compound	space group	theory	volume [Å³ per atom]
FeCuO3	No. 2	r2SCAN+U+rVV10	10
Zn8TiSn15O40	Cm	HSEsol	13
lanthanum lutetium oxide	No. 62	HSE06	15
CoTiAs	No. 62	r2SCAN	13